Calculated properties

tetragonal LuY$_2$O$_2$Se$_2$Br in I4mm by DFT (r2SCAN) → density ρ 6.10 g/cm³, ΔE vs. competing phases 59 meV/atom, cohesive energy 5.97 eV atom⁻¹
triclinic magnesium vanadium oxide MgV$_4$O$_{10}$ in P$\bar{1}$ by r²SCAN+U → density ρ 3.52 g/cm³, ΔE vs. competing phases 50 meV/atom
D022 TaGa$_3$ by DFT (LDA) → density ρ 10.82 g/cm³, ΔE vs. competing phases -1 meV/atom, DOS(E$_F$) 0.18 per eV per atom
tetragonal NaY(SeO$_4$)$_2$ in I$\bar{4}$ by DFT (r2SCAN) → density ρ 4.60 g/cm³, ΔE vs. competing phases -13 meV/atom, cohesive energy 4.42 eV atom⁻¹
Y6WO12 in R-3 by DFT (r2SCAN) → density ρ 5.89 g/cm³, ΔE vs. competing phases -9 meV/atom, cohesive energy 7.14 eV atom⁻¹ [experimental value: Y6WO12 (Fm-3m): density = 6000 kg/m³]
tetragonal lanthanum titanium palladium antimonide La$_{16}$TiPd$_{15}$Sb$_{32}$ in I$\bar{4}$2m by r²SCAN+rVV10 → density ρ 7.86 g/cm³, ΔE vs. competing phases 13 meV/atom, cohesive energy 4.57 eV atom⁻¹, DOS(E$_F$) 0.56 per eV per atom
Pr2PtZn in Fm-3m by DFT (r2SCAN) → density ρ 9.18 g/cm³, ΔE vs. competing phases 91 meV/atom, DOS(E$_F$) 0.71 per eV per atom
rhombohedral yttrium carbide Y$_2$C in R$\bar{3}$m by vdW-DF3-opt2 → density ρ 4.69 g/cm³
trigonal Ni-Au-Sn compound NiAuSn$_2$ in P$\bar{3}$m1 by DFT (LDA) → density ρ 10.96 g/cm³, ΔE vs. competing phases -21 meV/atom, DOS(E$_F$) 0.47 per eV per atom
orthorhombic zirconium zinc oxide Zr$_3$ZnO in Cmcm by DFT (LDA) → density ρ 7.35 g/cm³, ΔE vs. competing phases -5 meV/atom, DOS(E$_F$) 0.75 per eV per atom
orthorhombic Ba-Ag-Bi compound Ba$_3$Ag$_4$Bi$_4$ in Immm by r²SCAN+rVV10 → density ρ 8.55 g/cm³, ΔE vs. competing phases 17 meV/atom, cohesive energy 3.32 eV atom⁻¹, DOS(E$_F$) 0.16 per eV per atom
β-BiNbO$_4$ by DFT (r2SCAN) → density ρ 7.36 g/cm³, ΔE vs. competing phases 8 meV/atom, cohesive energy 5.64 eV atom⁻¹ [experimental value: BiNbO4 (phase not stated): density = 7.297 g/cm³ (from XRD lattice parameters)]
orthorhombic Nb-Pt compound Nb$_{13}$Pt$_3$ in Amm2 by DFT (r2SCAN) → density ρ 10.67 g/cm³, ΔE vs. competing phases 91 meV/atom, cohesive energy 6.54 eV atom⁻¹, DOS(E$_F$) 0.83 per eV per atom
wurtzite-stannite copper zinc germanium sulfide by DFT (r2SCAN) → density ρ 4.40 g/cm³, ΔE vs. competing phases 6 meV/atom, cohesive energy 3.67 eV atom⁻¹ [experimental value: density = 4.34 g/cm³ (orthorhombic)]
LiBa3Ir2O9 in P63/mmc by DFT (r2SCAN) → density ρ 7.58 g/cm³, ΔE vs. competing phases -36 meV/atom, cohesive energy 5.15 eV atom⁻¹
pinchite (Hg$_5$O$_4$Cl$_2$) by DFT (r2SCAN) → density ρ 8.93 g/cm³, ΔE vs. competing phases -8 meV/atom, cohesive energy 2.01 eV atom⁻¹ [experimental value: density = 9.26 g/cm³ (pinchite, X-ray density)]
monoclinic Fe-Rh-Al compound Fe$_5$RhAl$_6$ in P2/m by DFT (r2SCAN) → density ρ 5.96 g/cm³, ΔE vs. competing phases 44 meV/atom, cohesive energy 4.55 eV atom⁻¹, DOS(E$_F$) 0.42 per eV per atom
tetragonal Ni-In compound NiIn$_2$ in I4/mmm by DFT (r2SCAN) → density ρ 8.20 g/cm³, ΔE vs. competing phases 2 meV/atom, cohesive energy 3.34 eV atom⁻¹, DOS(E$_F$) 0.41 per eV per atom
W₂SmLiO₈ in P1̄ by DFT (r2SCAN) → density ρ 7.11 g/cm³, ΔE vs. competing phases -6 meV/atom
orthorhombic AgSbSe in Pnma by r²SCAN+rVV10 → density ρ 5.91 g/cm³, ΔE vs. competing phases 70 meV/atom, cohesive energy 2.98 eV atom⁻¹
tetragonal titanium palladium carbide Ti$_8$Pd$_{24}$C in I4/mmm, no spin by DFT (r2SCAN) → density ρ 10.18 g/cm³, cohesive energy 4.92 eV atom⁻¹, DOS(E$_F$) 0.273 per eV per atom
orthorhombic manganese iron germanide Mn$_3$FeGe$_2$ in Ibam by r²SCAN+rVV10 → density ρ 7.06 g/cm³, ΔE vs. competing phases 17 meV/atom, cohesive energy 4.08 eV atom⁻¹, DOS(E$_F$) 0.73 per eV per atom
orthorhombic Ba$_2$GeSe in Cmcm by r²SCAN+rVV10 → density ρ 5.07 g/cm³, ΔE vs. competing phases 39 meV/atom, cohesive energy 4.33 eV atom⁻¹, DOS(E$_F$) 0.21 per eV per atom
monoclinic calcium nitride Ca$_3$N$_2$ in C2/m by r²SCAN+rVV10 → density ρ 2.91 g/cm³, ΔE vs. competing phases 30 meV/atom, cohesive energy 4.22 eV atom⁻¹ [experimental value: Ca3N2 (β, pseudohexagonal): density = 2.67 g/cm³ (theoretical (X-ray) density)]